Computed values

compound, space group, case, theory, remark, result
cubic TaCo2, Fd-3m, "Hf incorporated on the Ta sublattice (Hf_{Ta}), substitution level 1/8", DFT (LDA), -, density of electronic states g(E) within roughly 0.4 eV on either side of the Fermi level 1.390 states/eV per atom; spin polarisation of the electronic states near the Fermi level -8.02 %; largest atomic spin magnetic moment 0.270 μ_B
trigonal Zn3S2Se, P3m1, -, DFT-r2SCAN, -, a 3.874 Å; c 9.496 Å; density 4.564 g/cc; avg. NN distance r_NN 2.349 Å; closest atom–atom distance 2.328 Å
tetragonal KSb4F13, I-4, "neutral Sb vacancy (V_{Sb}), 36-atom cell, μ_i = μ_i(pure element)", DFT-r2SCAN, -, defect formation enthalpy ΔH_f 4.29 eV
Ca2Ni6GeC, R-3m, "Ag substituting for Ni, 1 in 24", DFT (LDA), doubtful: it includes the strain energy of another functional's geometry, substitution energy 1.14 eV
Ta2NbMo8, C2/m, -, PET-OMat-S (machine-learned potential), -, G_H 90.84 GPa; E_Hill 241.2 GPa; Poisson's ratio (Voigt–Reuss–Hill average) 0.328; longitudinal wave velocity of the polycrystalline aggregate 5.612 km s⁻¹; shear sound speed (polycrystalline) 2.840 km s⁻¹; θ_D from the mean sound velocity 373.2 K
cubic Hg3S2F2, I2_13, "O incorporated on the F sublattice (O_{F}), O doping level: 6.25%", DFT-HSE06, -, total spin magnetic moment of the cell 1 μ_B; largest atomic spin magnetic moment 0.594 μ_B
orthorhombic AuAg4Sn (110), Amm2, 7.7 Å thick layer, DFT-HSE06, "doubtful: the cells may differ in a second way, such as a distortion that only some of them made, so their differences needn't come from the stated change", work function 4.50 eV
monoclinic ZnGa2Po2Te2, C2, -, SCAN0, -, computed energy gap 1.38 eV
double perovskite Ca2ScOsO6 (010), -, 8.4 Å thick layer, DFT-r2SCAN, not the ground state, electron affinity χ 4.20 eV
monoclinic Hf4Pt3Au, Pm, -, DFT-r2SCAN, -, a 5.458 Å; unit cell dimension b 4.371 Å; c 6.356 Å
CuZnP2O7, C2, -, r2SCAN+D4, -, largest atomic spin magnetic moment 0.740 μ_B
tetragonal Ca4SnP, P4/mmm, "Bi incorporated on the Sn sublattice (Bi_{Sn}), substitution level 1/4", r2SCAN+SOC, -, density of electronic states g(E) within roughly 0.4 eV on either side of the Fermi level 0.371 states/eV per atom
SrTcO3, -, "slab model of the (110) surface, thickness: approx. 10 Å, indexing: ordered cell, substitution: S for outermost O", DFT-r2SCAN, -, computed lowest direct bandgap 0.776 eV
MnFe5Al6, Cmmm, "(010) surface, 12.1 Å film", DFT-r2SCAN, -, computed energy gap 0.00 eV
rhombohedral BaCuZn2 (11-20), R3m, 6.5 Å thick layer, DFT-PBEsol, -, computed energy gap 0.00 eV
rhombohedral Sn2Te2Se, R-3m, "2D form, 1 monolayer", r2SCAN+rVV10, "doubtful: the k-mesh, or the interpolation on it, may be too coarse", density of electronic states g(E) within roughly 0.2 eV on either side of the Fermi level 0.419 states/eV per atom
NbPdZn2, -, "(110) film, about 8 Å thick (on the ordered crystal's own axes)", DFT-HSE06, -, work function 4.33 eV
monoclinic W4MoSi10 (100), C2/m, 8.3 Å thick layer, DFT-r2SCAN, -, density of electronic states g(E) within roughly 0.2 eV on either side of the Fermi level 0.401 states/eV per atom
hexagonal ScAu5, P-62m, -, r2SCAN+SOC, -, density of electronic states g(E) within roughly 0.4 eV on either side of the Fermi level 0.478 states/eV per atom
SrCo2PAs, I4mm, "Rh substituting for Co, 1 in 10", DFT-PBEsol, -, a 3.809 Å; c 11.61 Å; avg. dopant–NN distance (4 neighbors) 2.350 Å; volume change per atom 1.308 %
monoclinic LaSbP2 (010), Cm, 15.9 Å thick layer, SevenNet-0 (machine-learned potential), "doubtful: the cells may differ in a second way, such as a distortion that only some of them made, so their differences needn't come from the stated change", E_surf 0.71 J m⁻²
hexagonal Na2AuSn3, P6_3/mmc, "Cd incorporated on the Na sublattice (Cd_{Na}) (6-fold site), substitution level 1/8", DFT-r2SCAN, -, a 9.695 Å; c 7.560 Å; avg. dopant–NN distance (6 neighbors) 3.218 Å; volume change per atom 0.388 %
monoclinic Hf2SnS5Se, Cm, -, PET-OMat-S+D3(BJ) (machine-learned potential), -, average volume per atom 22.6 Å³/atom
monoclinic Al2Ga4SeS5, Cm, -, HSE06+D3, -, density 3.490 g/cc; avg. NN distance r_NN 2.326 Å; a 18.77 Å; unit cell dimension b 3.613 Å; c 9.039 Å; cell angle beta (conventional cell) 117.4 degrees